Simulation summary

Cu2InGa5P4S4 (space group I-42m)
functional: DFT-PBEsol
energy of mixing from CuIn3P2S2 and CuGa3P2S2 in the P-4m2 structure: 13.04 meV/atom